First-principles data

BaCuBi [P6_3/mmc, hexagonal] by rev-vdW-DF2 (remark: doubtful: it includes the strain energy of another functional's geometry) -> enthalpy of formation -0.59 eV per atom
Y4AlGaSn4 [Pmmm, orthorhombic], 1 + 1 superlattice by hybrid DFT (HSE06) (remark: doubtful: it includes the strain energy of another functional's geometry) -> enthalpy of formation -0.69 eV per atom
CdHgC2N4 [P-3m1, trigonal], 3 + 3 superlattice by DFT (PBEsol) -> enthalpy of formation 0.28 eV per atom
SbInO3 [R3c, rhombohedral] by vdW-DF-cx -> enthalpy of formation -1.54 eV per atom